DFT results

| Compound | Symmetry | Functional | Remark | Formation enthalpy [eV/atom] | experimental value |
|---|---|---|---|---|---|
| hexagonal Cu3Sn | #194 | MS1 | - | 0.0 | Cu3Sn (ε): formation enthalpy = -33 kJ/mol (298 K) |
| orthorhombic InN3Sc2 | #47 | PET-OMat-S (machine-learned potential) | - | -1.2 | - |
| orthorhombic Cu2SSe2Sn | #36 | HSE06 hybrid DFT | - | -0.4 | - |
| Cd2Hg2SSe2Te | C2 | r2SCAN meta-GGA | - | -0.5 | - |
| HfRu2Ga | P4/mmm | DFT-LDA | - | -0.6 | - |
| tetragonal EuGaRh | #129 | r2SCAN meta-GGA | - | -0.8 | - |
| hexagonal BaNiZn | #194 | r2SCAN meta-GGA | - | -0.1 | - |
| rhombohedral Mg2Pb3S5 | #166 | DFT (PBEsol) | - | -0.9 | - |
| BaMg2AgAl | I4mm | vdW-DF | doubtful: it relaxed to a cell whose proportions differ from the given one's by over 8% | -0.3 | - |
| orthorhombic Cu2HgSe2SnTe2 | #42 | optB88-vdW | - | -0.2 | - |
| triclinic Bi2InTe | #2 | DFT-LDA | doubtful: it includes the strain energy of another functional's geometry | -0.1 | - |
| Rb2P3N3 | Fmmm | PET-OMAD-S (machine-learned potential) | - | 0.1 | - |
| rhombohedral AsF3O4Sn3 | #146 | DFT-LDA | doubtful: it includes the strain energy of another functional's geometry | -1.9 | - |
| orthorhombic MgNiPt2 | #65 | DFT (PBEsol) | - | -0.4 | - |
| hexagonal ScZn3 | #194 | r2SCAN meta-GGA | - | -0.3 | - |
| trigonal CaF6InNa | #143 | DFT-LDA | - | -3.3 | - |
| orthorhombic PtRh3 | #65 | r2SCAN meta-GGA | - | 0.0 | - |
| monoclinic ordered Hf0.5Zr0.5Si2C3 | #8 | HSE06 hybrid DFT | - | -0.1 | - |
| trigonal O6Ru2Sr | #162 | DFT (PBEsol) | - | -1.6 | - |
| trigonal CaMn2O8 | #164 | rVV10 | - | -1.8 | - |
| rhombohedral CaCu4P2 | #166 | PET-OMAD-S (machine-learned potential) | - | -0.4 | - |
| Na3In3Se4S2 | C2/m | DFT (PBEsol) | - | -0.8 | - |
| half-Heusler AsLiMg | - | RPA@r2SCAN | - | -0.9 | - |
| monoclinic Bi2S3Sn2Te2 | #8 | r2SCAN+SOC | - | -0.3 | - |
| trigonal ordered SnCd2Se0.5Te2.5 | #156 | PET-MAD-S 1.6 (machine-learned potential) | - | -0.4 | - |
| orthorhombic CHf3N3Nb | #25 | r2SCAN meta-GGA | - | -1.6 | - |
| tetragonal ordered Hf0.5Ti0.5N | #141 | AM05 | - | -2.1 | - |
| double antiperovskite I2Li6OS | - | HSE06 hybrid DFT | - | -1.5 | - |
| hexagonal ordered Rb0.5Cs0.5ScTe2 | #187 | PET-MAD-S 1.6 (machine-learned potential) | - | -1.5 | - |
| monoclinic ordered HfS1.5Se0.5 | #6 | DFT-LDA | - | -1.6 | - |
| rhombohedral BeS3Zn2 | #160 | PET-OMat-S+D3(BJ) (machine-learned potential) | - | -0.9 | - |
| rhombohedral CrTa2V3 | #166 | MS-PBEl | - | -0.1 | - |